phosphorus at the coincidence-lattice interface between Ir(111) and the N-terminated (000-1) face of wurtzite-structure AlN (1 solute per 0.77 nm², 4:3 surface unit cell match, twist angle 30°, AlN strain 1% and 1%) was studied in RPBE (remark: not checked against measurements; an idealized interface, with no sites tried inside the AlN), where its segregation energy at the most stable site, relative to a substitutional site in bulk Ir (negative = favorable segregation) equals -2.27 eV.
Within HSE06-D3(BJ)//r2SCAN+rVV10, a neutral P atom on Si's site in clean Si(001)-2×1, strained by +1.5% in its plane (2.44 nm² supercell) (remark: its electronic state is in doubt; its k-points omit Γ, so the gap may be too wide; the reference's carrier lies at the surface, so it depends on that one's depth) is found to have a calculated Eg,slab with P in the second atomic layer, surface states included of 0.37 eV, a slab HOMO vs. E_vac with phosphorus in the second atomic layer of -5.03 eV, a lowest empty level of the slab with P in the second atomic layer, with respect to the vacuum level of -4.66 eV, a calculated gap of the thin slab with its surface states (with P in the third atomic layer (under a dimer row)) of 0.33 eV, a highest occupied level of the slab (with P in the third atomic layer (under a dimer row), relative to vacuum) of -4.98 eV and a lowest unoccupied level of the slab (with P in the third atomic layer (under a dimer row), relative to vacuum) of -4.65 eV.
Within PBEsol on HSE06 geometries, a fluorine–yttrium defect pair (F_O–Y_Hf) in HfSiO4 (hafnium(IV) silicate) (I41/amd) (charge -1, spin 1/2, about Cs symmetry, nucleus: Si with 4 O at 1.64 to 1.68 Å, 2.89 Å from the atom with the most spin) (remark: this charge is never the stable one) is found to have a Voronoi spin population of the atom of 0.111 electrons.
Within rev-vdW-DF2, PH2 adsorbed on tetragonal MoSi2(110) with mixed Mo/Si termination is found to have a net charge of the adsorbed species by Bader analysis of -0.53 e, a work-function difference between the surface with and without the adsorbate, one adsorbate per 1.25 nm² of -0.16 eV and a maximum harmonic vibrational wavenumber of the adsorbate of 2290 cm^-1.
The reaction Zr* + 4 F* + 2 Si(CH3)3(OCH3)(g) → ZrF2(OCH3)2(g) + 2 SiF(CH3)3(g) at the added Zr atom (originally bonded to 6 F) on β-ZrF4(100) with one added ZrF4 unit (1.54 nm² surface cell) was studied in RPBE//r2SCAN+rVV10 (remark: r2SCAN+rVV10 missed its lab check on which materials etch), where its total reaction energy per atom removed equals -0.51 eV.
Within RPBE on r2SCAN+rVV10 geometries, a wurtzite AlN(0001) film sandwiched between Ti-terminated TiN(111) electrodes under short-circuit conditions (8 cation planes thick, rock-salt TiN strained to fit the film, abrupt single-domain model, with 1/3 N added for each outermost cation at its top interface, polarized away from the top interface) (remark: not checked against measurements; includes any change in the interface's reconstruction) is found to have an uncorrected reaction energy for N uptake by the stoichiometric interface from N2 at 0 K of 1.30 eV per N added.
Within r2SCAN ΔSCF on HSE06 geometries, an O atom (bonded to 4 Al at 1.77 to 2.14 Å; 2.0 Å from the defect's centre; 2.6 Å into the amorphous Al2O3 from the interface at the C face (000-1) of 4H-SiC) at an O vacancy (charge 0; 2.1 Å into the amorphous Al2O3 from the interface at the C face (000-1) of 4H-SiC) in a stack of Al2O3 on 4H-SiC(0001) (remark: atoms' shifts narrowly missed their lab check; one small model of the interface) is found to have a ΔEB(O 1s) referenced to the average line position inside the a-Al2O3 layer without the defect of 0.00 eV.
Within DFT (r2SCAN), carbon substituting for oxygen near the interface of amorphous HfO2 on amorphous InGaZnO4 (3.1 Å from interface 1 on the amorphous InGaZnO4 side) (remark: one site in one model; shallow levels aren't counted; includes a wider rearrangement of the stack) is found to have a stable charge state q for any EF in the a-InGaZnO4 gap of 6 e.